First-principles data

Conduction electrons in actinium bromide (space group P63/m, no. 176) was studied in r2SCAN with spin–orbit coupling, where its Seebeck coefficient at room temperature and a carrier concentration of 1e+18 cm⁻³ equals -459 μV/K, its Seebeck coefficient at room temperature and a carrier concentration of 1e+19 cm⁻³ equals -264 μV/K, its Seebeck coefficient at room temperature and a carrier concentration of 1e+20 cm⁻³ equals -100 μV/K and its Seebeck coefficient at room temperature and a carrier concentration of 1e+21 cm⁻³ equals -21 μV/K. Within r2SCAN with spin–orbit coupling, conduction electrons in Pd3PtS4 (space group P42/m, no. 84) (remark: The undoped crystal's own electrons and holes change the coefficient by 10 μV/K or more up to 10¹⁹ per cm³ at 300 K, up to 10²⁰ at 600 K and up to 10²⁰ at 900 K, and the second set's often at heavier doping and lower temperature too. Those values hang on the gap, and on giving electrons and holes the same relaxation time. r2SCAN usually makes a gap too narrow. HSE06 gives these bands a gap of 0.76 eV) is found to have a Seebeck coefficient at room temperature and a carrier concentration of 1e+18 cm⁻³ of -10 μV/K, a Seebeck coefficient at room temperature and a carrier concentration of 1e+19 cm⁻³ of -129 μV/K, a Seebeck coefficient at room temperature and a carrier concentration of 1e+20 cm⁻³ of -85 μV/K and a Seebeck coefficient at room temperature and a carrier concentration of 1e+21 cm⁻³ of -43 μV/K. Conduction electrons in Ba2PdTiO6 (space group Fm-3m, no. 225) was studied in HSE06 with spin–orbit coupling, where its Seebeck coefficient at room temperature and a carrier concentration of 1e+18 cm⁻³ equals -619 μV/K, its Seebeck coefficient at room temperature and a carrier concentration of 1e+19 cm⁻³ equals -421 μV/K, its Seebeck coefficient at room temperature and a carrier concentration of 1e+20 cm⁻³ equals -223 μV/K and its Seebeck coefficient at room temperature and a carrier concentration of 1e+21 cm⁻³ equals -49 μV/K. Hole transport in CuNb13O33 (space group C2/m, no. 12) was studied in HSE06 with spin–orbit coupling (remark: The holes are so heavy that they may hop rather than move in bands, which the calculation assumes), where its Seebeck coefficient at room temperature and a carrier concentration of 1e+18 cm⁻³ equals 629 μV/K, its Seebeck coefficient at room temperature and a carrier concentration of 1e+19 cm⁻³ equals 430 μV/K, its Seebeck coefficient at room temperature and a carrier concentration of 1e+20 cm⁻³ equals 228 μV/K and its Seebeck coefficient at room temperature and a carrier concentration of 1e+21 cm⁻³ equals 16 μV/K. Within HSE06 with spin–orbit coupling, hole transport in barium oxychloride (space group P63mc, no. 186) (remark: The holes are so heavy that they may hop rather than move in bands, which the calculation assumes) is found to have a Seebeck coefficient at room temperature and a carrier concentration of 1e+18 cm⁻³ of 729 μV/K, a Seebeck coefficient at room temperature and a carrier concentration of 1e+19 cm⁻³ of 530 μV/K, a Seebeck coefficient at room temperature and a carrier concentration of 1e+20 cm⁻³ of 333 μV/K and a Seebeck coefficient at room temperature and a carrier concentration of 1e+21 cm⁻³ of 146 μV/K. Within HSE06 with spin–orbit coupling, holes in Ca2PO3N (space group Pnma) is found to have a Seebeck coefficient at room temperature and a carrier concentration of 1e+18 cm⁻³ of 585 μV/K, a Seebeck coefficient at room temperature and a carrier concentration of 1e+19 cm⁻³ of 388 μV/K, a Seebeck coefficient at room temperature and a carrier concentration of 1e+20 cm⁻³ of 194 μV/K and a Seebeck coefficient at room temperature and a carrier concentration of 1e+21 cm⁻³ of 56 μV/K. Conduction electrons in InSe2 (space group C2/m, no. 12) was studied in r2SCAN with spin–orbit coupling (remark: The undoped crystal's own electrons and holes change the coefficient by 10 μV/K or more up to 10¹⁸ per cm³ at 600 K and up to 10¹⁹ at 900 K, and the second set's often at heavier doping and lower temperature too. Those values hang on the gap, and on giving electrons and holes the same relaxation time. r2SCAN usually makes a gap too narrow. HSE06 gives these bands a gap of 0.87 eV), where its Seebeck coefficient at room temperature and a carrier concentration of 1e+18 cm⁻³ equals -296 μV/K, its Seebeck coefficient at room temperature and a carrier concentration of 1e+19 cm⁻³ equals -124 μV/K, its Seebeck coefficient at room temperature and a carrier concentration of 1e+20 cm⁻³ equals -74 μV/K and its Seebeck coefficient at room temperature and a carrier concentration of 1e+21 cm⁻³ equals -44 μV/K. Within HSE06 with spin–orbit coupling, hole transport in cubic calcium metatantalate is found to have a Seebeck coefficient at room temperature and a carrier concentration of 1e+18 cm⁻³ of 750 μV/K, a Seebeck coefficient at room temperature and a carrier concentration of 1e+19 cm⁻³ of 552 μV/K, a Seebeck coefficient at room temperature and a carrier concentration of 1e+20 cm⁻³ of 355 μV/K and a Seebeck coefficient at room temperature and a carrier concentration of 1e+21 cm⁻³ of 167 μV/K. Within r2SCAN with spin–orbit coupling, conduction electrons in BaCa2MgSi2O8 (space group P-3, no. 147) is found to have a Seebeck coefficient at room temperature and a carrier concentration of 1e+18 cm⁻³ of -389 μV/K, a Seebeck coefficient at room temperature and a carrier concentration of 1e+19 cm⁻³ of -200 μV/K and a Seebeck coefficient at room temperature and a carrier concentration of 1e+20 cm⁻³ of -57 μV/K. Hole transport in MgCd2O3 (space group Cmc21, no. 36) was studied in r2SCAN with spin–orbit coupling (remark: The undoped crystal's own electrons and holes change the coefficient by 10 μV/K or more up to 10¹⁸ per cm³ at 900 K, and the second set's often at heavier doping and lower temperature too. Those values hang on the gap, and on giving electrons and holes the same relaxation time. r2SCAN usually makes a gap too narrow. HSE06 gives these bands a gap of 2.27 eV), where its Seebeck coefficient at room temperature and a carrier concentration of 1e+18 cm⁻³ equals 668 μV/K, its Seebeck coefficient at room temperature and a carrier concentration of 1e+19 cm⁻³ equals 471 μV/K, its Seebeck coefficient at room temperature and a carrier concentration of 1e+20 cm⁻³ equals 282 μV/K and its Seebeck coefficient at room temperature and a carrier concentration of 1e+21 cm⁻³ equals 128 μV/K. Within HSE06 with spin–orbit coupling, holes in ScNbPt2Sn2 (space group Pmn21) is found to have a Seebeck coefficient at room temperature and a carrier concentration of 1e+18 cm⁻³ of 539 μV/K, a Seebeck coefficient at room temperature and a carrier concentration of 1e+19 cm⁻³ of 342 μV/K, a Seebeck coefficient at room temperature and a carrier concentration of 1e+20 cm⁻³ of 152 μV/K and a Seebeck coefficient at room temperature and a carrier concentration of 1e+21 cm⁻³ of 25 μV/K. Electrons in Ag3VO4 (space group I-42m) was studied in r2SCAN with spin–orbit coupling (remark: The undoped crystal's own electrons and holes change the coefficient by 10 μV/K or more up to 10¹⁸ per cm³ at 900 K, and the second set's often at heavier doping and lower temperature too. Those values hang on the gap, and on giving electrons and holes the same relaxation time. r2SCAN usually makes a gap too narrow. HSE06 gives these bands a gap of 1.98 eV), where its Seebeck coefficient at room temperature and a carrier concentration of 1e+18 cm⁻³ equals -443 μV/K, its Seebeck coefficient at room temperature and a carrier concentration of 1e+19 cm⁻³ equals -250 μV/K and its Seebeck coefficient at room temperature and a carrier concentration of 1e+20 cm⁻³ equals -90 μV/K. Conduction electrons in GeSiS4 (space group I-4, no. 82) was studied in r2SCAN with spin–orbit coupling, where its Seebeck coefficient at room temperature and a carrier concentration of 1e+18 cm⁻³ equals -504 μV/K, its Seebeck coefficient at room temperature and a carrier concentration of 1e+19 cm⁻³ equals -308 μV/K, its Seebeck coefficient at room temperature and a carrier concentration of 1e+20 cm⁻³ equals -131 μV/K and its Seebeck coefficient at room temperature and a carrier concentration of 1e+21 cm⁻³ equals -37 μV/K. Within HSE06 with spin–orbit coupling, hole transport in Y6Ge3S14 (space group P3, no. 143) (remark: The holes are so heavy that they may hop rather than move in bands, which the calculation assumes) is found to have a Seebeck coefficient at room temperature and a carrier concentration of 1e+18 cm⁻³ of 738 μV/K, a Seebeck coefficient at room temperature and a carrier concentration of 1e+19 cm⁻³ of 539 μV/K, a Seebeck coefficient at room temperature and a carrier concentration of 1e+20 cm⁻³ of 340 μV/K and a Seebeck coefficient at room temperature and a carrier concentration of 1e+21 cm⁻³ of 131 μV/K. Within HSE06 with spin–orbit coupling, conduction electrons in Li4NCl (space group R-3m, no. 166) is found to have a Seebeck coefficient at room temperature and a carrier concentration of 1e+18 cm⁻³ of -483 μV/K, a Seebeck coefficient at room temperature and a carrier concentration of 1e+19 cm⁻³ of -288 μV/K, a Seebeck coefficient at room temperature and a carrier concentration of 1e+20 cm⁻³ of -116 μV/K and a Seebeck coefficient at room temperature and a carrier concentration of 1e+21 cm⁻³ of -33 μV/K. Within r2SCAN with spin–orbit coupling, conduction electrons in BaAl2GeS6 (space group P1, no. 1) is found to have a Seebeck coefficient at room temperature and a carrier concentration of 1e+18 cm⁻³ of -636 μV/K, a Seebeck coefficient at room temperature and a carrier concentration of 1e+19 cm⁻³ of -439 μV/K, a Seebeck coefficient at room temperature and a carrier concentration of 1e+20 cm⁻³ of -250 μV/K and a Seebeck coefficient at room temperature and a carrier concentration of 1e+21 cm⁻³ of -89 μV/K. Within HSE06 with spin–orbit coupling, conduction electrons in YAlGeO5 (space group Pbam, no. 55) is found to have a Seebeck coefficient at room temperature and a carrier concentration of 1e+18 cm⁻³ of -398 μV/K, a Seebeck coefficient at room temperature and a carrier concentration of 1e+19 cm⁻³ of -209 μV/K and a Seebeck coefficient at room temperature and a carrier concentration of 1e+20 cm⁻³ of -67 μV/K. Within r2SCAN with spin–orbit coupling, hole transport in RbNaO (space group P4/nmm, no. 129) is found to have a Seebeck coefficient at room temperature and a carrier concentration of 1e+18 cm⁻³ of 728 μV/K, a Seebeck coefficient at room temperature and a carrier concentration of 1e+19 cm⁻³ of 531 μV/K, a Seebeck coefficient at room temperature and a carrier concentration of 1e+20 cm⁻³ of 338 μV/K and a Seebeck coefficient at room temperature and a carrier concentration of 1e+21 cm⁻³ of 173 μV/K. Conduction electrons in mercury telluride (space group P3221, no. 154) was studied in r2SCAN with spin–orbit coupling (remark: The undoped crystal's own electrons and holes change the coefficient by 10 μV/K or more up to 10¹⁹ per cm³ at 900 K, and the second set's often at heavier doping and lower temperature too. Those values hang on the gap, and on giving electrons and holes the same relaxation time. r2SCAN usually makes a gap too narrow. HSE06 gives these bands a gap of 0.89 eV), where its Seebeck coefficient at room temperature and a carrier concentration of 1e+18 cm⁻³ equals -431 μV/K, its Seebeck coefficient at room temperature and a carrier concentration of 1e+19 cm⁻³ equals -254 μV/K, its Seebeck coefficient at room temperature and a carrier concentration of 1e+20 cm⁻³ equals -120 μV/K and its Seebeck coefficient at room temperature and a carrier concentration of 1e+21 cm⁻³ equals -37 μV/K. Within HSE06 with spin–orbit coupling, conduction electrons in Cu2SiSe3 (space group Cmc21, no. 36) is found to have a Seebeck coefficient at room temperature and a carrier concentration of 1e+18 cm⁻³ of -384 μV/K, a Seebeck coefficient at room temperature and a carrier concentration of 1e+19 cm⁻³ of -234 μV/K, a Seebeck coefficient at room temperature and a carrier concentration of 1e+20 cm⁻³ of -129 μV/K and a Seebeck coefficient at room temperature and a carrier concentration of 1e+21 cm⁻³ of -39 μV/K. Within HSE06 with spin–orbit coupling, hole transport in protoenstatite (magnesium metasilicate) is found to have a Seebeck coefficient at room temperature and a carrier concentration of 1e+18 cm⁻³ of 692 μV/K, a Seebeck coefficient at room temperature and a carrier concentration of 1e+19 cm⁻³ of 493 μV/K, a Seebeck coefficient at room temperature and a carrier concentration of 1e+20 cm⁻³ of 298 μV/K and a Seebeck coefficient at room temperature and a carrier concentration of 1e+21 cm⁻³ of 118 μV/K. Within HSE06 with spin–orbit coupling, conduction electrons in hexalithium uranate (space group R-3m, no. 166) (remark: The electrons are so heavy that they may hop rather than move in bands, which the calculation assumes) is found to have a Seebeck coefficient at room temperature and a carrier concentration of 1e+18 cm⁻³ of -805 μV/K, a Seebeck coefficient at room temperature and a carrier concentration of 1e+19 cm⁻³ of -606 μV/K, a Seebeck coefficient at room temperature and a carrier concentration of 1e+20 cm⁻³ of -408 μV/K and a Seebeck coefficient at room temperature and a carrier concentration of 1e+21 cm⁻³ of -204 μV/K. Hole transport in La4Bi2O9 (space group P1, no. 1) was studied in HSE06 with spin–orbit coupling, where its Seebeck coefficient at room temperature and a carrier concentration of 1e+18 cm⁻³ equals 668 μV/K, its Seebeck coefficient at room temperature and a carrier concentration of 1e+19 cm⁻³ equals 470 μV/K, its Seebeck coefficient at room temperature and a carrier concentration of 1e+20 cm⁻³ equals 271 μV/K and its Seebeck coefficient at room temperature and a carrier concentration of 1e+21 cm⁻³ equals 79 μV/K. Within r2SCAN with spin–orbit coupling, hole transport in monoclinic silicon arsenide (remark: The undoped crystal's own electrons and holes change the coefficient by 10 μV/K or more up to 10¹⁸ per cm³ at 900 K, and the second set's often at heavier doping and lower temperature too. Those values hang on the gap, and on giving electrons and holes the same relaxation time. r2SCAN usually makes a gap too narrow. HSE06 gives these bands a gap of 1.51 eV) is found to have a Seebeck coefficient at room temperature and a carrier concentration of 1e+18 cm⁻³ of 552 μV/K, a Seebeck coefficient at room temperature and a carrier concentration of 1e+19 cm⁻³ of 353 μV/K, a Seebeck coefficient at room temperature and a carrier concentration of 1e+20 cm⁻³ of 154 μV/K and a Seebeck coefficient at room temperature and a carrier concentration of 1e+21 cm⁻³ of 16 μV/K.